Computed values

r2SCAN+rVV10 run on intermetallic Ba₄Zn₃ [I4/mmm] finished: nearest-neighbour Ba–Zn distance = 3.19 Å